First-principles data

Cl substituting for Ir at the metastable form of the coincidence interface of IrAl(110) with O-terminated α-quartz SiO2(0001), 1 solute per 1.27 nm², 10:6 surface unit cell match, twist angle 0°, SiO2 strain 1.4% and -0.6%
functional: PBEsol
remark: the same calculation in r2SCAN missed its lab check; an idealized interface, with no sites tried inside the SiO2; the partner has distorted; the clean interface may be only metastable; the conductor would break within itself first; the fracture surfaces are metastable; the bare oxygen-rich face may have a lower form
free-surface minus interface segregation energy per solute atom (Rice-Wang, negative = embrittling), with the solute on the IrAl fracture surface: -1.02 eV

H at the (11-23)[1-100] symmetric tilt grain boundary of hcp Ru, 1 solute atom per 0.83 nm²
functional: PBEsol
remark: only its sign in r2SCAN was checked against measurements
effect of solute on work of separation, per solute atom, Rice-Wang (positive = cohesion-enhancing, negative = embrittling), ground-state solute site on either fracture surface: -0.68 eV

Mg at the Σ9 (114)[1-10] symmetric tilt grain boundary in bcc Mo, one solute atom per 0.84 nm²
functional: r2SCAN
remark: only its sign was checked against measurements
Rice-Wang change in work of separation per solute atom, solute left in its as-cleaved position (negative if embrittling): -0.78 eV
change in work of separation per unit area (solute left in its as-cleaved position): -0.15 J m⁻²

W_Rh at the Σ5 (310)[001] STGB of CsCl-type RhAl, 1 solute atom per 0.84 nm²
functional: r2SCAN
remark: not checked against measurements
Rice-Wang change in work of separation per solute atom, solute left in its as-cleaved position (negative if embrittling): 1.61 eV
change in work of separation per unit area (solute left in its as-cleaved position): 0.31 J m⁻²
free surface segregation energy E_seg (bulk RhAl substitutional reference, solute not moved from its as-cleaved site, exothermic negative): 0.74 eV

phosphorus impurity at the CSL Σ9 (114)[1-10] symmetric tilt boundary in fcc rhodium, 1 solute atom per 1.23 nm²
functional: PBEsol
remark: only its sign in r2SCAN was checked against measurements; the fracture surfaces are metastable
effect of solute on work of separation, per solute atom, Rice-Wang (positive = cohesion-enhancing, negative = embrittling), ground-state solute site on either fracture surface: -1.71 eV

Zn at the coincidence interface of Cu(111) with N-terminated TiN(111), one solute atom per 0.66 nm², matched at 4:3 surface cells, rotated by 30°, TiN strained by -2.4% and -2.4%
functional: PBEsol
remark: the same calculation in r2SCAN missed its lab check; an idealized interface, with no sites tried inside the TiN
free-surface minus interface segregation energy per solute atom (Rice-Wang, negative = embrittling), with the solute on the TiN fracture surface: -0.64 eV

O at the coincidence interface of Mo(110) with N-terminated WC-type TaN(0001), one solute atom per 1.05 nm², matched at 15:14 surface cells, rotated by 0.4°, TaN strained by 1.4% and -0.7%
functional: PBEsol
remark: the same calculation in r2SCAN missed its lab check; an idealized interface, with no sites tried inside the TaN; the fracture surfaces are metastable
free-surface minus interface segregation energy per solute atom (Rice-Wang, negative = embrittling), with the solute on the TaN fracture surface: -0.91 eV

H solute at the Σ7(321)[-111] STGB of fcc Ir, 1 solute atom per 0.83 nm²
functional: r2SCAN
remark: only its sign was checked against measurements
effect of solute on work of separation, per solute atom, Rice-Wang (positive = cohesion-enhancing, negative = embrittling), ground-state solute site on either fracture surface: -1.16 eV
solute-induced change in work of separation, with the solute at its most stable site on either fracture surface: -0.22 J m⁻²

zinc substituted for aluminum at the (112)[1-10] symmetrical tilt grain boundary in theta-CuAl2, 1 solute atom per 0.83 nm²
functional: r2SCAN
remark: not checked against measurements; the fracture surfaces are metastable
Rice-Wang change in work of separation per solute atom, solute left in its as-cleaved position (negative if embrittling): -0.08 eV
change in work of separation per unit area (solute left in its as-cleaved position): -0.02 J m⁻²
free surface segregation energy E_seg (bulk CuAl2 substitutional reference, solute not moved from its as-cleaved site, exothermic negative): -0.40 eV

interstitial O at the coincidence interface of B20 CoSi(001) with bcc Ta(110), one solute atom per 1.15 nm², matched at 6:15 surface cells, rotated by 1°, Ta strained by 2.7% and -3.2%
functional: r2SCAN
remark: this method missed its lab check; an idealized interface, with no sites tried inside the Ta; may not be fully relaxed; the host has moments that may be an artifact; the interface was relaxed in a higher electronic state; the conductor would break within itself first
free-surface minus interface segregation energy per solute atom (Rice-Wang, negative = embrittling), with the solute on the CoSi fracture surface: 1.06 eV
change in Griffith work of interfacial separation due to the solute, per unit area, solute on the CoSi free surface after cleavage: 0.15 J m⁻²

W segregant at the Ti-terminated Rh(111)/TiN(111) coincidence interface, 1 solute per 1.00 nm², 16:13 surface unit cell match, twist angle 13.9°, TiN strain -0.4% and -0.4%
functional: PBEsol
remark: the same calculation in r2SCAN missed its lab check; an idealized interface, with no sites tried inside the TiN; the conductor would break within itself first
change in ideal work of separation per segregant atom, Rice-Wang thermodynamic model, segregant on the Rh fracture surface (negative if embrittling): -0.47 eV

interstitial B at the metastable form of the coincidence interface of Al-terminated θ-CuAl2(001) with N-terminated WC-type TaN(0001), 1 solute per 1.08 nm², 3:15 surface unit cell match, twist angle 15°, TaN strain 0.1% and -3.7%
functional: r2SCAN
remark: this method missed its lab check; an idealized interface, with no sites tried inside the TaN; the clean interface may be only metastable; a lower structure may exist; the fracture surfaces are metastable; the conductor would break within itself first
free-surface minus interface segregation energy per solute atom (Rice-Wang, negative = embrittling), with the solute on the TaN fracture surface: -2.53 eV
change in Griffith work of interfacial separation due to the solute, per unit area, solute on the TaN free surface after cleavage: -0.38 J m⁻²

chlorine substituted for nickel at the (110) twin boundary in MnP-structured NiSi, 1 solute atom per 0.68 nm²
functional: RPBE
remark: not checked against measurements; the fracture surfaces are metastable
Rice-Wang change in work of separation per solute atom, solute left in its as-cleaved position (negative if embrittling): -4.53 eV

H at the Cu/β-Si3N4 coincidence phase boundary, (111) plane of Cu against (0001) plane of β-Si3N4, 1 solute per 0.50 nm², 9:1 surface unit cell match, twist angle 0°, Si3N4 strain -0.3% and -0.3%
functional: RPBE
remark: the same calculation in r2SCAN missed its lab check; an idealized interface, with no sites tried inside the Si3N4; the fracture surfaces are metastable; the conductor would break within itself first
change in ideal work of separation per segregant atom, Rice-Wang thermodynamic model, segregant on the Cu fracture surface (negative if embrittling): -0.28 eV

Ti substituting for Al at the Σ3 (112)[1-10] symmetric tilt grain boundary in CsCl-type RuAl, one solute atom per 0.87 nm²
functional: r2SCAN
remark: not checked against measurements; the host has moments that may be an artifact
Rice-Wang change in work of separation per solute atom, solute left in its as-cleaved position (negative if embrittling): 0.47 eV
change in work of separation per unit area (solute left in its as-cleaved position): 0.09 J m⁻²
free surface segregation energy E_seg (bulk RuAl substitutional reference, solute not moved from its as-cleaved site, exothermic negative): 0.37 eV

W substituting for Ni at the Σ5 (310)[001] symmetric tilt grain boundary in CsCl-type NiAl, one solute atom per 0.78 nm²
functional: r2SCAN
remark: not checked against measurements; the host has moments that may be an artifact
effect of solute on work of separation, per solute atom, Rice-Wang (positive = cohesion-enhancing, negative = embrittling), ground-state solute site on either fracture surface: 0.59 eV
solute-induced change in work of separation, with the solute at its most stable site on either fracture surface: 0.12 J m⁻²
surface segregation energy from a substitutional site in bulk NiAl, solute at its most stable site on either fracture surface (negative if bound): -0.86 eV

Mo at the Ru(0001)/Ti(0001) coincidence interface, area per solute 1.01 nm², surface cell ratio 16:13, relative rotation 13.9°, residual Ti strain 2.2% / 2.2%
functional: RPBE
remark: the same calculation in r2SCAN missed its lab check; an idealized interface, with no sites tried inside the Ti; the conductor would break within itself first
change in ideal work of separation per segregant atom, Rice-Wang thermodynamic model, segregant on the Ru fracture surface (negative if embrittling): -0.30 eV

Cl substituting for Ni at the Σ5 (310)[001] symmetric tilt grain boundary in fluorite NiSi2, one solute atom per 0.92 nm²
functional: PBEsol
remark: not checked against measurements; a lower, rearranged form isn't counted; the fracture surfaces are metastable; the cut leaves faces that lie above the crystal's plain ones
Rice-Wang change in work of separation per solute atom, solute left in its as-cleaved position (negative if embrittling): -1.57 eV

N at the Ir/SiO2 coincidence phase boundary, (111) plane of Ir against the O-terminated (0001) plane of α-quartz SiO2, 1 solute per 0.83 nm², 13:4 surface unit cell match, twist angle 13.9°, SiO2 strain -0.4% and -0.4%
functional: r2SCAN
remark: this method missed its lab check; an idealized interface, with no sites tried inside the SiO2; the partner has distorted; the fracture surfaces are metastable; the bare oxygen-rich face may have a lower form
change in ideal work of separation per segregant atom, Rice-Wang thermodynamic model, segregant on the Ir fracture surface (negative if embrittling): -1.02 eV
change in the Griffith work of interfacial separation due to the solute (solute on the Ir fracture surface): -0.20 J m⁻²

interstitial H at the coincidence interface of Pnma NiSi(010) with two sheets of graphene, one solute atom per 1.13 nm², matched at 4:21 surface cells, rotated by 12.6°, graphene strained by 2.4% and 1%
functional: r2SCAN+rVV10
remark: the same calculation in r2SCAN missed its lab check; an idealized interface, with no sites tried inside the graphene
free-surface minus interface segregation energy per solute atom (Rice-Wang, negative = embrittling), with the solute on the NiSi fracture surface: -0.06 eV
change in Griffith work of interfacial separation due to the solute, per unit area, solute on the NiSi free surface after cleavage: -0.01 J m⁻²

Al at the Σ27 (115)[1-10] symmetric tilt grain boundary in fcc Cu, one solute atom per 1.00 nm²
functional: RPBE
remark: only its sign in r2SCAN was checked against measurements
effect of solute on work of separation, per solute atom, Rice-Wang (positive = cohesion-enhancing, negative = embrittling), ground-state solute site on either fracture surface: -0.02 eV

Mg at the Mo(001)/TiN(001) coincidence interface, 1 solute per 0.79 nm², 8:9 surface unit cell match, twist angle 45°, TiN strain -0.7% and -0.7%
functional: r2SCAN
remark: this method missed its lab check; an idealized interface, with no sites tried inside the TiN
change in ideal work of separation per segregant atom, Rice-Wang thermodynamic model, segregant on the Mo fracture surface (negative if embrittling): -1.38 eV
change in the Griffith work of interfacial separation due to the solute (solute on the Mo fracture surface): -0.28 J m⁻²

hydrogen at the coincidence-lattice interface between Rh(111) and the N-terminated (000-1) face of wurtzite-structure AlN, 1 solute per 0.75 nm², 4:3 surface unit cell match, twist angle 30°, AlN strain -0.1% and -0.1%
functional: PBEsol
remark: the same calculation in r2SCAN missed its lab check; an idealized interface, with no sites tried inside the AlN
change in ideal work of separation per segregant atom, Rice-Wang thermodynamic model, segregant on the Rh fracture surface (negative if embrittling): -0.96 eV

interfacial O in a coherent heterostructure of Cu(111) and two h-BN layers, 1 solute per 0.66 nm², 1:1 surface unit cell match, twist angle 0°, BN strain 0.7% and 0.7%
functional: RPBE+D4
remark: the same calculation in r2SCAN missed its lab check; an idealized interface, with no sites tried inside the BN
change in ideal work of separation per segregant atom, Rice-Wang thermodynamic model, segregant on the Cu fracture surface (negative if embrittling): 0.15 eV